formula	symmetry	case	theory	remark	computed E_gap at the surface [eV]
montroydite (HgO)	Pnma	(011) surface plane, O termination above 2 Hg	r2SCAN+rVV10	-	1.38
cubic SnO₂(111) surface	Pa3̄	3 O termination above Sn₄O₂	r²SCAN	-	1.19
tausonite (SrTiO₃)	-	(210) surface plane, half a plane of SrO termination above TiO₂	r²SCAN	-	2.26
Ni3O4	Cmmm	(201) surface, ending in O over Ni3O2	r2SCAN+U	-	0.35
hexagonal delafossite AgFeO₂(101̄1) surface	-	half a plane of Fe termination above O	r2SCAN+U	-	1.39
Ba5 Hf4 S13(102) surface	I4/mmm	BaS termination above HfS₂	r2SCAN+rVV10	-	0.00
chalcopyrite-type LiPN₂(110) surface	-	N termination above LiP	r²SCAN	-	3.42
Ag1 In3 P2 Se2(001) surface	P4̄m2	half a plane of Ag termination above Se	r2SCAN+rVV10	-	0.44
Ag1 Ba1 La1 S1 Te2(100) surface	Cmcm	Ag1 Ba1 La1 S1 Te2 termination above Ag1 Ba1 La1 S1 Te2	r2SCAN+rVV10	-	1.07
O5 Sb1 V1(100) surface	C2/c	O termination above O and VSbO	r²SCAN	-	2.22
Cr1 Fe1 O6 Y2(111) surface	P2₁/c	O termination above 3 O	r2SCAN+U	-	1.67
Ba1 Ca1 O7 V2(101) surface	Pnma	2 O termination above Ca	r²SCAN	-	2.25
Cu1 Nb3 O8(101̄) surface	P2₁/c	4 O termination above Nb	r²SCAN	-	0.85
C24H20BNa	I-42m	(100) surface, ending in 2 H over 2 H, 2 C, 2 H, 2 C, 2 C and 2 C	r2SCAN+rVV10	-	3.97
cubic antiperovskite K₃AuO(110) surface	-	half a plane of K termination above KAuO	r2SCAN+rVV10	The ionisation energy lies outside the usual range, so it may be wrong	0.64
MgB2O4	C2/c	(110) surface, ending in O over B	r²SCAN	-	6.48
β-K₂CrO₄(001) surface	-	K termination above 2 O	r²SCAN	-	3.34
K2 O2 Pb1(001) surface	P1̄	K termination above Pb	r²SCAN	-	1.70
chalcopyrite AgInS₂(102) surface	-	AgInS₂ termination above AgInS₂	r²SCAN	-	0.64
Cl1 O3 Sm1 Ti1(100) surface	C2/m	O termination above TiCl	r²SCAN	4f levels left out	3.63
Ga1 Nb1 O6 Sr2(100) surface	I4/m	half a plane of O termination above half a plane of O and Sr₂GaNbO₂	r²SCAN	-	3.41
Nb1 O10 V3(001) surface	P4̄m2	2 O termination above 3 O	r2SCAN+rVV10	-	1.51
Sr2GeO4	P21/c	(001) surface, ending in SrO over O	r²SCAN	-	3.94
Cl2 O1 Pd2(001) surface	I4₁/amd	half a plane of Pd termination above Cl	r²SCAN	-	0.36